Calculated properties

Formula  Space group  Functional  Remark  Result
Hf6CoGeSb  P-6, #174  r2SCAN  -  formation energy from the elements -0.52 eV/atom
Mo (110)/ZnAl2O4 (110) interface  -  r²SCAN+rVV10  this method failed a lab check: work of separation  ideal work of separation 2.10 J/m2